Simulation summary

ωB97M-V//ωB97X-D3(BJ) run on the gas-phase dissociation RuO2⁺ → RuO⁺ + O (remark: not checked against measurements; unsure, as CCSD(T) disagrees; a ground state's spin is unsure) finished: dissociation energy D_0 = 3.49 eV
ωB97M-V//ωB97X-D3(BJ) run on gas-phase dissociation Te(tBu)⁻ → Te + tBu⁻ (remark: not checked against measurements) finished: dissociation energy D_0 = 3.89 eV
ωB97M-V//ωB97X-D3(BJ) run on the gas-phase dissociation TiF2Cl2⁺ → TiF2Cl + Cl⁺ (remark: not checked against measurements) finished: dissociation energy D_0 = 5.17 eV
ωB97M-V//ωB97X-D3(BJ) run on gas-phase dissociation GePhCl3⁻ → GeCl3 + Ph⁻ (remark: not checked against measurements) finished: dissociation energy D_0 = 3.95 eV
ωB97M-V//ωB97X-D3(BJ) run on the gas-phase dissociation MoCl6⁻ → MoCl5 + Cl⁻ (remark: not checked against measurements; far from the other functionals) finished: dissociation energy D_0 = 2.47 eV
ωB97M-V//ωB97X-D3(BJ) run on the gas-phase dissociation IrH(CO)3⁺ → IrH(CO)2 + CO⁺ (remark: not checked against measurements) finished: dissociation energy D_0 = 7.82 eV
ωB97M-V//ωB97X-D3(BJ) run on bond cleavage in gaseous GaHFCl⁻ yielding GaHF⁻ and a neutral Cl atom (remark: not checked against measurements) finished: dissociation energy D_0 = 3.72 eV
ωB97M-V//ωB97X-D3(BJ) run on gas-phase dissociation SnF4(PH3)⁻ (in loosely held pieces) → SnF3(PH3)⁻ (as loosely held pieces) + F (remark: not checked against measurements) finished: dissociation energy D_0 = 2.80 eV
ωB97M-V//ωB97X-D3(BJ) run on WF2(NH2)⁺ formation from gaseous WF3(NH2)⁺ by neutral loss of F (remark: not checked against measurements; a ground state's spin is unsure) finished: dissociation energy D_0 = 5.21 eV
ωB97M-V//ωB97X-D3(BJ) run on the gas-phase dissociation Te(SiH3)Cl⁺ → TeCl⁺ + SiH3 (remark: not checked against measurements) finished: dissociation energy D_0 = 2.97 eV
ωB97M-V//ωB97X-D3(BJ) run on gas-phase dissociation RhCp(OH2)⁻ (in loosely held pieces) → RhCp⁻ + H2O (remark: not checked against measurements) finished: dissociation energy D_0 = 0.38 eV
ωB97M-V//ωB97X-D3(BJ) run on bond cleavage in isolated Mo(CO)5(PF3)⁻ giving Mo(CO)5 + PF3⁻ (remark: not checked against measurements) finished: dissociation energy D_0 = 2.45 eV
ωB97M-V//ωB97X-D3(BJ) run on gas-phase dissociation GaBr3(OMe2)⁻ (in loosely held pieces) → GaBr3⁻ + Me2O (remark: not checked against measurements) finished: dissociation energy D_0 = 0.26 eV
ωB97M-V//ωB97X-D3(BJ) run on dissociation of gaseous WF3Cl2⁺ into WF2Cl2 and F⁺ (remark: not checked against measurements) finished: dissociation energy D_0 = 13.27 eV
ωB97M-V//ωB97X-D3(BJ) run on the gas-phase dissociation GaCl2(StBu)⁺ → GaCl2⁺ + StBu (remark: not checked against measurements) finished: dissociation energy D_0 = 2.40 eV
ωB97M-V//ωB97X-D3(BJ) run on gas-phase dissociation V(NEtMe)3⁻ → V(NEtMe)2⁻ + NEtMe (remark: not checked against measurements) finished: dissociation energy D_0 = 3.49 eV
ωB97M-V//ωB97X-D3(BJ) run on bond cleavage in gaseous ReOCl⁻ yielding ReCl⁻ and a neutral O atom (remark: not checked against measurements; includes a large, rough spin-orbit shift) finished: dissociation energy D_0 = 6.98 eV
ωB97M-V//ωB97X-D3(BJ) run on gas-phase dissociation ClNO⁺ (in loosely held pieces) → NCl⁺ + O (remark: not checked against measurements) finished: dissociation energy D_0 = 5.55 eV
ωB97M-V//ωB97X-D3(BJ) run on ZrI3⁻(g) → ZrI2(g) + I⁻(g) (remark: not checked against measurements; a ground state's spin is unsure) finished: dissociation energy D_0 = 2.59 eV
ωB97M-V//ωB97X-D3(BJ) run on gas-phase dissociation ZnMe(OtBu)⁻ → Zn(OtBu)⁻ + CH3 (remark: not checked against measurements; the ion is at best metastable) finished: dissociation energy D_0 = 1.34 eV
ωB97M-V//ωB97X-D3(BJ) run on bond cleavage in gaseous AlH2F⁻ yielding AlHF⁻ and a neutral H atom (remark: not checked against measurements) finished: dissociation energy D_0 = 2.48 eV
ωB97M-V//ωB97X-D3(BJ) run on dissociation of gaseous SnH2Br⁺ into SnH2 and Br⁺ (remark: not checked against measurements) finished: dissociation energy D_0 = 6.25 eV
ωB97M-V//ωB97X-D3(BJ) run on the gas-phase dissociation AgO⁻ → Ag + O⁻ (remark: not checked against measurements; may be wrong, to judge by measurements) finished: dissociation energy D_0 = 1.80 eV
ωB97M-V//ωB97X-D3(BJ) run on the gas-phase dissociation ZnMe(CH2SiMe3)⁺ → Zn(CH2SiMe3) + CH3⁺ (remark: not checked against measurements) finished: dissociation energy D_0 = 4.48 eV
ωB97M-V//ωB97X-D3(BJ) run on the gas-phase dissociation MoF4(OH)⁻ → MoF4⁻ + OH (remark: not checked against measurements) finished: dissociation energy D_0 = 3.82 eV
ωB97M-V//ωB97X-D3(BJ) run on SnCl2(OAc)⁺ + Cl dissociation channel of the isolated, rearranged SnCl3(OAc)⁺ ion (remark: not checked against measurements) finished: dissociation energy D_0 = 0.87 eV
ωB97M-V//ωB97X-D3(BJ) run on GeCl3(OCH2CF3)⁻(g) → GeCl2(OCH2CF3)(g) + Cl⁻(g) (remark: not checked against measurements) finished: dissociation energy D_0 = 2.20 eV
ωB97M-V//ωB97X-D3(BJ) run on gas-phase dissociation Mo(allyl)2⁺ → Mo(allyl)⁺ + allyl (remark: not checked against measurements) finished: dissociation energy D_0 = 2.92 eV
ωB97M-V//ωB97X-D3(BJ) run on gas-phase dissociation YCl2(NEtMe)⁺ (rearranged) → YCl(NEtMe) + Cl⁺ (remark: not checked against measurements) finished: dissociation energy D_0 = 10.71 eV
ωB97M-V//ωB97X-D3(BJ) run on gas-phase dissociation nPrSH⁺ → nPr⁺ (rearranged) + SH, parent molecule: 1-propanethiol (remark: not checked against measurements) finished: dissociation energy D_0 = 1.16 eV
ωB97M-V//ωB97X-D3(BJ) run on SiH2I⁺ formation from gaseous SiH2BrI⁺ by neutral loss of Br (remark: not checked against measurements) finished: dissociation energy D_0 = 1.76 eV
ωB97M-V//ωB97X-D3(BJ) run on gas-phase dissociation BCl2(O2CH)⁺ → BCl2 + O2CH⁺ (rearranged) (remark: not checked against measurements) finished: dissociation energy D_0 = 2.60 eV